Ca3AlO (#221) by r2SCAN -> formation energy -1.4 eV/atom
In3PAs2 (Imm2) by PBEsol -> formation energy -0.2 eV/atom
KIrSe2 (R3m) by BLYP -> formation energy -0.7 eV/atom
Li2CdSnS3Se (#8) by r2SCAN -> formation energy -1.0 eV/atom
W2CuNi (#25) by r2SCAN -> formation energy 0.2 eV/atom
ordered Mg0.2Cd0.8Te (#119) by r2SCAN+D4 (remark: doubtful: it includes the strain energy of another functional's geometry) -> formation energy -0.6 eV/atom
BaTiS3 (#12) by HSE06 -> formation energy -1.9 eV/atom
PbGeSTe (Cm) by HSE06 -> formation energy -0.3 eV/atom
In2Se (#63) by HSE06 -> formation energy -0.3 eV/atom
MgIrAgIn (F-43m) by HSE06 -> formation energy -0.2 eV/atom
Cs2TaOBrCl4 (#107) by SevenNet-l3i5 (machine-learned potential) -> formation energy -1.9 eV/atom
Co2RuAl3 (P4/mmm) by MACE-MPA-0 (machine-learned potential) -> formation energy -0.6 eV/atom
BaAs2Te4 (#166) by SCAN (remark: doubtful: it includes the strain energy of another functional's geometry) -> formation energy -0.4 eV/atom
ZrRhPtPd (#47) by mBEEF -> formation energy -1.0 eV/atom
AgHgAlTe3 (Cm) by r2SCAN+rVV10 -> formation energy -0.3 eV/atom
Hf3C (Immm) by PBEsol -> formation energy -0.5 eV/atom
W2ZrMoS8 (#156) by r2SCAN+rVV10 -> formation energy -1.1 eV/atom
Cd2Hg2ZnSTe4 (#8) by LDA (remark: doubtful: it includes the strain energy of another functional's geometry) -> formation energy -0.3 eV/atom
Cd2SnSiAs4 (#82) by BEEF-vdW -> formation energy -0.1 eV/atom
Al4PAsSb2 (#8) by LDA -> formation energy -0.3 eV/atom
VPd3Se4 (#215) by mBEEF -> formation energy -0.5 eV/atom
Mg2La2Cu2Si3Ge (#5) by vdW-DF-cx (remark: doubtful: it includes the strain energy of another functional's geometry) -> formation energy -0.5 eV/atom
Pt2NiCuAl2 (#160) by LDA (remark: doubtful: it includes the strain energy of another functional's geometry) -> formation energy -0.4 eV/atom
In2Si (#140) by HSE06 -> formation energy 0.3 eV/atom